We ran r²SCAN on rock-salt lithium chloride (remark: doubtful) and found that its maximum phonon frequency at Γ (simulation cell) is 284.5 cm^-1.